First-principles data

GaN, complex formed by a manganese atom occupying a gallium lattice site and a nitrogen monovacancy, charge 0, spin 5/2, about Cs symmetry, nucleus: Ga with 4 N at 1.92 to 1.96 Å, 3.18 Å from the atom with the most spin, mean of 2 alike by hybrid DFT (HSE06) (remark: the isotropic part lacks core polarization) -> isotropic ⁶⁹Ga hyperfine coupling a 8.78 MHz, axial ⁶⁹Ga hyperfine coupling b (A∥ = a + 2b) 0.69 MHz
h-BN [P6<sub>3</sub>/mmc], complex formed by a carbon atom occupying a nitrogen lattice site and an interstitial hydrogen atom, at the measured lattice, charge -1, spin 1/2, about C3v symmetry, nucleus: B with 3 N at 1.45 Å, 3.32 Å from the atom with the most spin, mean of 3 alike by r2SCAN on HSE06 geometries (remark: this charge is never the stable one) -> quadrupole coupling eQVzz/h of ¹¹B 3.65 MHz, net spin on the atom (in its Voronoi cell) 0.021 electrons
reaction chd* → cyclo[CH2CHCHCHCHCH]* + H* on Ru(0001) precovered with 2.9 tmm per nm², 1.02 nm² cell, chd: 1,3-cyclohexadiene, tmm: trimethylenemethane by harmonic transition-state theory on RPBE//rev-vdW-DF2 (remark: may be too fast, as any rise to the separated fragments isn't counted; the reactant is unbound in this method, so this means little) -> log10 of the forward rate constant in s⁻¹ (200 °C) -24.9, log10 of the forward rate constant in s⁻¹ (300 °C) -18.9, log10 of the forward rate constant in s⁻¹ (400 °C) -14.7
α-cristobalite SiO2(101) with 4.9 single silanols per nm², reaction O-Ga(NMe2)2* + NH3 → O-Ga(NH2)(NMe2)* + HNMe2 (co-reactant's ligand exchange; following O-H* + Ga(NMe2)3 → O-Ga(NMe2)2* + HNMe2; the grafted Ga is bonded to one O and one OH of the surface), 1.63 nm² cell by rev-vdW-DF2//r2SCAN+rVV10 (remark: not checked against measurements; includes a rearrangement of the surface) -> adsorption energy before reaction (negative if bound) -0.78 eV
Hf(MeCp)2(NH2) adsorbed on Hf/N-terminated HfN(100) by rev-vdW-DF2 -> shortest bond from adsorbate Hf to surface N 2.41 Å, shortest bond from adsorbate Hf to surface Hf 3.38 Å, shortest bond from adsorbate C to surface Hf 2.65 Å, shortest bond from adsorbate H to surface Hf 2.24 Å, shortest bond from adsorbate N to surface Hf 2.21 Å, longest Hf-C bond length within the adsorbate 2.63 Å
Cl at the Σ3 (112)[1-10] symmetric tilt grain boundary in bcc W, one solute atom per 0.74 nm² by DFT (r2SCAN) (remark: not checked against measurements) -> free-surface segregation energy from a substitutional site in bulk W (negative if bound) (solute at its most stable site on either fracture surface) -7.97 eV
NH2 adsorbed on Ir(211) precovered with 14.6 F per nm², 1.09 nm² cell by rev-vdW-DF2 (remark: this method missed its lab check on clean surfaces; the layer rearranges into a higher form than its reference, and a lower one may exist; the layer has a lower arrangement that the search missed) -> formation energy (against NH3(g) and H2(g)) -0.60 eV, change in adsorption energy from the clean surface (positive if weaker) 0.70 eV
HfZrO<sub>4</sub> [Pc], complex formed by a carbon atom occupying an oxygen lattice site and a tungsten atom occupying a hafnium lattice site, polar orthorhombic phase, Hf and Zr in alternate (001) planes, charge +1, spin 1/2, on the O site with 2 Hf and 1 Zr at a mean 2.11 Å, about C1 symmetry, nucleus: O with 1 W at 2.01 Å and 2 Zr at 2.10 to 2.22 Å, 2.78 Å from the atom with the most spin by DD-PBE0 on HSE06 geometries (remark: this charge is never the stable one) -> isotropic ¹⁷O hyperfine coupling a -6.53 MHz, axial ¹⁷O hyperfine coupling b (A∥ = a + 2b) -5.95 MHz, quadrupole coupling eQVzz/h of ¹⁷O -3.55 MHz, net spin on the atom (in its Voronoi cell) 0.036 electrons
an O vacancy with added S near the interface of amorphous ZrO2 on amorphous Al2O3, 0.1 Å into the amorphous Al2O3 from interface 1 by hybrid DFT (HSE06) (remark: one site in one model; the passivant doesn't stay bonded at the defect) -> net spin moment (charge state +6) 0.00 μB, length of the S atom's shortest bond, to O (charge state +6) 1.511 Å, intrinsic atomic orbital (IAO) charge of the S atom (charge state +6) 1.73 e
rutile (TiO<sub>2</sub>), complex formed by a magnesium atom occupying a titanium lattice site and an oxygen monovacancy, charge +1, spin 1/2, about C1 symmetry, nucleus: Mg with 5 O at 1.95 to 2.02 Å, part of the defect, 2.0 Å from the atom with the most spin by PBEsol on HSE06 geometries (remark: this charge is never the stable one) -> quadrupole coupling eQVzz/h of ²⁵Mg 11.2 MHz, net spin on the atom (in its Voronoi cell) -0.003 electrons
zinc-blende GaP [F-43m], O on P's site next to Si on Ga's site, charge -1, spin 1/2, about C1 symmetry, nucleus: Ga with 3 P at 2.42 to 2.57 Å and 1 Ga at 2.81 Å, 2.81 Å from the atom with the most spin by hybrid DFT (HSE06) (remark: this charge is never the stable one) -> net spin on the atom (in its Voronoi cell) 0.174 electrons, net s spin on the atom (in its PAW sphere) 0.133 electrons, net p spin on the atom (in its PAW sphere) 0.034 electrons, net d spin on the atom (in its PAW sphere) 0.001 electrons
bare buckled-dimer Si(100)-p(2×2) surface, band of the Hf-Cl stretch of Cl bonded to Hf (mixed with the motion of the slab's own bonds; the lower in wavenumber of 2 such; 2 modes per cell) at the reacting site before the step HfCl3* → HfCl2* + Cl* (earlier: HfCl4 dissociates at its bond to Cl), supercell cross-section 1.2 nm² by DFT (PBEsol) -> mean length of the stretching bonds 2.355 Å